Calculated properties

According to r2SCAN+rVV10, the reaction O-InMe2* + H2O + H2O → O-InMe(OH)* + CH4 + H2O (co-reactant's ligand exchange; following O-H* + InMe3 → O-InMe2* + CH4; the grafted In is bonded to one O and one OH of the surface) on α-cristobalite SiO2(101) with 4.9 single silanols per nm² (1.63 nm² cell) (remark: not checked against measurements) has an E_ads of both co-adsorbed molecules before reaction (negative if bound) of -1.41 eV, an E_rxn (separated products vs. separated reactants) of -0.79 eV, a ΔE_rxn from the separated reactants to the separated products, at the most favourable site found of -0.97 eV, an energy of the adsorbed products relative to the separated reactants, before desorption of -2.06 eV and an E_des (both gaseous products together) of 1.26 eV. According to HSE06-D3(BJ)//r2SCAN+rVV10 with a CCSD(T) cluster correction, the etch step (*Si)3Si(CH3) + H2O(g) + H2O(g) → (*Si)3Si(OH) + CH4(g) + H2O(g) (H2O replacing CH3, with a second H2O as the proton's relay) on CH3-Si(111) (every atop Si site bearing one CH3) (A_cell = 1.15 nm²) (remark: not checked against measurements) has a ΔE_ads of the co-adsorbed reactant pair (negative if favorable) of -0.42 eV, an energy of reaction for infinitely separated reactants and products of -0.86 eV, a reaction energy before product desorption (relative to isolated reactants) of -1.23 eV and an E_des (both gaseous products together) of 0.36 eV.